{"compound": "copper molybdenum oxide (CuMoO4)", "space_group": "P4_2/m", "method": "DFT (r2SCAN)", "ρ [g/cm^3]": 2.71, "energy relative to competing phases [meV/atom]": 70, "E_coh [eV per atom]": 5.06}
{"compound": "SrIrGe2As", "space_group": "I4mm", "method": "DFT (r2SCAN)", "calculated energy band gap [eV]": 0.00}